| Crystal | Space group | System | Theory | Remark | Result |
|---|---|---|---|---|---|
| equilibrium [SbF(OH)<sub>3</sub>]⁻(aq) + H<sub>2</sub>O ⇌ [SbF(OH)<sub>4</sub>]²⁻(aq) + H⁺(aq) | - | - | r2SCAN-D4/SMD//B3LYP-D4 with no outer waters and a literature proton hydration energy | the same calculation in ωB97M-V/SMD missed its lab check; the method's mean absolute error on like measurements is 4.0 log units | pKa value at 25 °C 24.7 |
| polar Pca2₁ phase of HfO<sub>2</sub> with 37.5 cat.% Ce | - | zero pressure, one Hf<sub>20</sub>Ce<sub>12</sub>O<sub>64</sub> SQS | HSE06 hybrid DFT | not checked against measurements; the polar phase is strongly distorted | direction-averaged optical permittivity 4.84 |
| cubic NTi | No. 225 | freestanding 1.8 nm (110) film, 12 monolayers | r2SCAN meta-GGA | magnetic here, unlike the bulk, perhaps spuriously; functionals differ widely on its moments | max. site magnetic moment 0.08 Bohr magnetons; algebraically smallest magnetic moment on any atom (largest moment defined as positive) -0.08 Bohr magnetons; Σμ_i over all atoms in the 24-atom cell 0.00 Bohr magnetons |
| free pair of neutral chlorine and cesium atoms | - | lowest-lying electronic state obtained | scalar-relativistic r2SCAN | - | E(HOMO) at a distance of 2 Å -3.97 eV; E(HOMO) at a distance of 2.2 Å -4.75 eV; E(HOMO) at a distance of 2.4 Å -5.17 eV |
| bare Ru(0001) | - | surface Ru atom (bonded to 9 Ru, and to Cl and Si of the adsorbate; level with the adsorbate-free surface's top heavy atom) beside reacted SiHCl3 (split into Cl2Si (on Ru), H (on Ru) and Cl (on Ru)), coverage 0.99 per nm² | PBEsol ΔSCF on r2SCAN+rVV10 geometries | its lab check passed, but had no case like this; other products may be lower | Ru 3d5/2 BE (vs. E<sub>F</sub>, one-point calibration to experiment) 279.80 eV; ruthenium 3d5/2 core-electron binding energy shift (ΔCEBE) from the same level in the substrate -0.19 eV |
| free pair of neutral yttrium and tantalum atoms | - | lowest electronic state found, interaction energy divided by the bare nuclear Coulomb repulsion | scalar-relativistic r2SCAN | not checked against measurements | screening function at r = 0.35 Å 0.0821; screening function at r = 0.4 Å 0.0643; screening function at r = 0.45 Å 0.0510; screening function at r = 0.5 Å 0.0402; screening function at r = 0.6 Å 0.0252; screening function at r = 0.7 Å 0.0166 |
| OH-terminated amorphous TiO<sub>2</sub> (4.1 OH nm⁻²) | - | reaction O-H* + MoO2Cl2 → O-MoO2Cl* + HCl at a full inhibitor layer of trimethoxy(propyl)silane (bound by Si(nPr)(OMe)3 + H* → SiC5H13O2* + CH4O; 2.0 per nm²), less one molecule per cell,, surface cell area 1.46 nm², p = 10 Pa | transition-state theory on r2SCAN+rVV10 | not checked against measurements; one patch of a glass that a learned potential made; with estimated vibrations | common logarithm of the net per-site reaction rate in s⁻¹ at 250 °C, competition from other reactions ignored 1.7; common logarithm of the net per-site reaction rate in s⁻¹ at 400 °C, competition from other reactions ignored 1.1; common logarithm of the net per-site reaction rate in s⁻¹ at 550 °C, competition from other reactions ignored 0.8 |
| yttrium replacing zirconium paired with a vacancy of oxygen at the 180-degree domain wall on (100) in polar orthorhombic (Pca21) ZrO<sub>2</sub> | - | with the tetragonal pattern reversed and the polar layers in register, charge +1, defect at (0, 0, 0) and (0.25, -0.25, 0.25) of the non-polar parent's cell, 3-fold O site, one defect per 51 Å² of wall | HSE06 on r2SCAN+rVV10 geometries | not checked against measurements; the defect changes its form as the wall passes; a layer can be half reversed, so the wall's places are only nominal; the wall slides freely from some places; the wall is held partway through a step, so it depends on the defects' spacing; uncorrected for its images' field, which can attract the wall | binding energy of the defect to the domain wall, positive for attraction 1.395 eV |
| S* on a-Al<sub>2</sub>O<sub>3</sub>, OH density 7.2 nm⁻² | - | coverage 0.90 per nm², reacted: SOH (with OH from the surface, on Al) | HSE06-D3//r2SCAN+rVV10 | not checked against measurements; one small patch, and a learned potential made the glass; the surface is metastable, as it has a lower form; other products may be lower | reactive chemisorption energy, gas-phase reference (negative = exothermic) -1.69 eV |
| gas-phase reaction Al(C2H5)2(EtCp) → AlH(C2H5)(EtCp) + C2H4 | - | - | transition-state theory on ωB97M-V//PBE0-D3(BJ) with Lindemann falloff | this method missed its lab check on main-group rates | log10 k(T, p) in s⁻¹ for T = 300 °C, p = 100 Pa, bath gas N<sub>2</sub> -2.2 |
| orthorhombic CuSiTi | No. 62 | r2SCAN-optimized geometry with lattice parameters b < a < c | r2SCAN + Boltzmann transport with a constant mean free path | this method missed its lab check | Hall carrier density at 295 K from the absolute value of the average Hall coefficient 2.24 ×10²² cm⁻³; μ<sub>H</sub>/λ at 295 K (mean free path λ in nm) 1.50 cm² V⁻¹ s⁻¹ |
| monoclinic O<sub>2</sub>Zr | No. 14 | missing O atom, charge -1, spin 1/2, on the O site with 4 Zr at a mean 2.21 Å, about C1 symmetry, nucleus: Zr with 6 O at 2.07 to 2.26 Å, 3.43 Å from the atom with the most spin | DD-PBE0 on HSE06 geometries | - | site spin magnetisation (Voronoi-cell integration) 0.077 electrons |
| WSi2 | I4/mmm | C11b structure, under a constant hydrostatic pressure of 8 GPa, in tension along [001], other stresses relaxed, stress and strain counted from the hydrostatic state | r2SCAN meta-GGA | past the first instability in r2SCAN | volume change at 10% tensile strain 6.1 %; volume change at 12.5% tensile strain 7.6 %; volume change at 15% tensile strain 9.0 %; volume change at 17.5% tensile strain 10.5 %; volume change at 20% tensile strain 12.1 %; volume change at 22.5% tensile strain 13.3 % |
| monoclinic HfO2 | P21/c | Si on Hf's site next to interstitial O, charge -1, spin 1/2, about C1 symmetry | HSE06 hybrid DFT | this charge is never the stable one | total spin population on the Hf atoms -0.02 electrons; total spin population on the O atoms 1.01 electrons; total spin population on the Si atoms 0.01 electrons |
| InGaZnO<sub>4</sub> with an amorphous structure | - | Zn atom (bonded to 4 O; to 5 O without the defect; 2.13 Å from the defect) at an O vacancy holding one H (charge -1; as H on metal; the missing O was bonded to 1 Ga and 2 Zn; nearest metals Ga at 1.7 Å, Zn at 1.9 Å, Zn at 2.1 Å, Ga at 3.2 Å and Ga at 3.6 Å) | r2SCAN meta-GGA | not checked against measurements; a learned potential made the glass; it may ionize in a larger cell; metals trap two of the electrons, and in HSE06 such forms are almost never as stable as charge +1; without the cell's charged background, about 0.2 eV higher per unit of positive charge; with the core hole its sign may differ | Zn 1s binding energy shift without final-state effects, relative to the Zn average in the defect-free film -0.17 eV; ΔE<sub>B</sub>(Zn 1s, initial state) with respect to the same site in the defect-free cell 0.44 eV |
| Mo(110)-(2×1) with 0.5 ML of O in threefold hollow sites | - | O atom (bonded to C, and to 2 Mo of the surface) of intact adsorbed tBuCOOH, 0.89 nm⁻² coverage | RPBE ΔSCF on r2SCAN+rVV10 geometries | not checked against measurements | core-level O 1s binding-energy shift (relative to O bonded to C in gaseous tBuCOOH, after adding the adsorbate-free surface's work function) -0.27 eV |
| reaction (Cp)* → cyclo[CCHCHCHCH]* + H* on Ni/Si-terminated NiSi(111) precovered with 13.0 Si per nm² | - | slab area 1.16 × 10⁻¹⁴ cm² per cell | optB88-vdW//rev-vdW-DF2 | not checked against measurements | surface reaction energy ΔE, each adsorbate in its own cell -0.22 eV |
| electron-impact ion-pair dissociation of gas-phase [GaI<sub>3</sub>]2 into GaI<sub>3</sub>⁺ and GaI<sub>3</sub>⁻ | - | - | PBE0-D3(BJ)//ωB97X-D3(BJ) | not checked against measurements | E<sub>th</sub> (thermochemical, 0 K) 7.90 eV |
| electron-attachment-induced fragmentation of vapor-phase Si(O)H(OH) into SiH(OH)⁻ and neutral O | - | - | CCSD(T)//ωB97X-D3(BJ) | not checked against measurements | E<sub>th</sub> (thermochemical, 0 K) 5.96 eV |
| the aqueous cleavage of the Si-O bond of Si(OH)3-OSiH3 (a cluster model of SiO2) by water (helped by F⁻) | - | 3 further explicit waters, etchant at 1 mol/L, associative path | PBE0-D3(BJ)/SMD//B3LYP-D4 | this method missed its lab check | overall free-energy barrier ΔG‡ (25 °C, largest climb from the reactants or any earlier minimum) 70.9 kJ/mol; log10 of the Eyring rate constant per bond (s⁻¹) at 25 °C and 1 M etchant 0.4 |
| RuI<sub>3</sub>* → RuI<sub>2</sub>* + I* step on ruthenium/silicon-terminated CsCl-type RuSi(110) | - | - | harmonic transition-state theory on RPBE//rev-vdW-DF2 | - | decadic logarithm of the forward rate coefficient in s⁻¹ at 200 °C 11.0; decadic logarithm of the forward rate coefficient in s⁻¹ at 300 °C 11.3; decadic logarithm of the forward rate coefficient in s⁻¹ at 400 °C 11.4; log10 of the reverse reaction rate per site in s⁻¹ at unit coverages and 300 °C 9.5 |
| amorphous mixed oxide of indium, gallium and zinc in the atomic proportions 2:1:1 | - | O atom (bonded to 1 In and 2 Ga; 2.59 Å from the defect) at interstitial H (charge -1; as H on metal; nearest metals Ga at 1.6 Å, In at 2.1 Å, Ga at 2.9 Å, Ga at 3.3 Å and Ga at 3.7 Å) | LAK on r2SCAN geometries | such values missed their lab check; a learned potential made the glass; usually not the lowest form at this charge; includes a lasting rearrangement of the glass | ¹⁷O quadrupolar coupling constant C_Q 4.31 MHz |
| C DB backed by three Si atoms near the 4H-SiC(0001)/Al<sub>2</sub>O<sub>3</sub> interface | - | 0.9 Å into the 4H-SiC from interface 2, the C face, (000-1), of 4H-SiC against Al2O3, total charge +1, reaction: among the atoms of C-H + H in a bond of the channel, a step that breaks C-Si, C-H and Al-H and forms C-H and C-Al | HSE06 hybrid DFT | one path at one site in one model; the reactants have a lower arrangement; the products have a lower arrangement; this method missed its lab check | energy of reaction (final minus initial state) 1.05 eV |
| the aqueous cleavage of the Sn-O bond of Sn(OH)3-OSi(OH)3 (a cluster model of a silicate of Sn) by F⁻ | - | 3 further explicit waters, etchant at 1 mol/L, a path on which the metal first binds the new group | PBE0-D3(BJ)/SMD//B3LYP-D4 | this method missed its lab check; includes the metal's uptake of water; the metal may hold too few waters; forms with a further bridge, which can be much lower, were left out | ΔG of the reactant complex vs. separated reactants (25 °C) -27.1 kJ/mol; ΔG‡(TS1) vs. separated reactants (Sn–F formation, 25 °C) -8.5 kJ/mol; relative free energy ΔG of IM1 at 25 °C (bond still intact, new ligand other than water at the metal centre, separated reactants taken as zero) -57.6 kJ/mol; Gibbs free energy change from the isolated reactants to the second transition state (involving 2 H transfers) at 25 °C -31.8 kJ/mol; Gibbs free energy of the second intermediate (bond intact, new non-water ligand on the metal) relative to the separated reactants at 25 °C -43.1 kJ/mol; Gibbs free energy of TS3 (Sn-O bond cleavage) relative to the separated reactants at 25 °C -28.4 kJ/mol |
| polar o-ZrO<sub>2</sub> with 6.25% of the cations replaced by Nd and 1.56% of the O sites left vacant as compensation | - | stress-free boundary conditions, one quasirandom Zr<sub>30</sub>Nd<sub>2</sub>O<sub>63</sub> simulation cell, whole-cell polarization switching that swaps polar and spacer layers | r2SCAN+rVV10 | not checked against measurements | ΔE<sub>sw</sub> (switching barrier) 34.6 meV per formula unit; reaction energy of polarization switching, E<sub>final</sub> − E<sub>initial</sub>, without dopant rearrangement 22.3 meV per formula unit; half the switched polarization along c 46.3 μC/cm² |
| oxygen vacancy near the interface of (0001)-oriented GaN with Al<sub>2</sub>O<sub>3</sub> | - | 1.1 Å into the amorphous Al2O3 from interface 2, the N face, (000-1), of GaN against Al2O3, total charge 0, reaction: among the atoms of the O vacancy + H2, a step that breaks O-Al, Al-O, Al-Al, Al-H and O-H and forms Al-O, Al-H, Al-H, Al-O, Al-H, Al-O and Al-H | RPBE | one path at one site in one model; a more direct path may be much lower; the start differs between HSE06 and r2SCAN; not checked against measurements | activation barrier in the forward direction 0.31 eV |
| free pair of neutral sodium and iron atoms | - | lowest electronic state found, interaction energy divided by the bare nuclear Coulomb repulsion | scalar-relativistic r2SCAN | not checked against measurements | screening function at r = 0.45 Å 0.0859; screening function at r = 0.5 Å 0.0692; screening function at r = 0.6 Å 0.0470; screening function at r = 0.7 Å 0.0338; screening function at r = 0.8 Å 0.0248; screening function at r = 0.9 Å 0.0178 |
| monoclinic HfO<sub>4</sub>Zr | No. 7 | Mg-N pair (Mg<sub>Hf</sub>–N<sub>O</sub>), ferroelectric orthorhombic phase with alternating (001) planes of Hf and Zr, q = -1, at the O site neighboring 2 Hf at 2.04–2.14 Å and 1 Zr at 2.17 Å | r2SCAN meta-GGA | - | Bader atomic charge at a single O site (distance to defect centre: 4.0 Å) -1.33 e; Bader atomic charge at a single Zr site (distance to defect centre: 4.2 Å) 2.66 e |
| the gas-phase dissociation AsCl2(SMe)⁺ → AsCl(SMe) + Cl⁺ | - | - | ωB97M-V//ωB97X-D3(BJ) | not checked against measurements | dissociation energy D_0 7.04 eV |
| one Sc atom on free-standing graphene with a trivacancy | - | where it lands | r2SCAN+rVV10 | the spin state depends on the k-mesh | Sc magnetic moment (Hirshfeld) 0.06 Bohr magnetons; net spin magnetization 1 Bohr magnetons |
| the reaction Ta(NH3)Cl5* → TaCl5* + NH3* on N-terminated ε-TaN(10-11) | - | - | r2SCAN+rVV10//rev-vdW-DF2 | the same calculation in rev-vdW-DF2 missed its lab check; the barrier may be far too high, as the path may not begin at the reactant's lowest pose; only an estimate, as no saddle converged | E<sub>TS</sub> − E<sub>IS</sub>, with the adsorbed reactant as initial state 0.29 eV |
| hexagonal GaN | - | substitutional Ge impurity at the N site, charge 0, spin 1/2, about C1 symmetry, nucleus: Ga with 3 N at 1.95 Å and 1 Ge at 2.24 Å, 2.24 Å from the atom with the most spin | DD-PBE0 on HSE06 geometries | the isotropic part lacks core polarization | isotropic hf interaction constant a of ⁶⁹Ga -64.3 MHz; b(⁶⁹Ga) (axial hf term, A∥ = a + 2b) -1.81 MHz |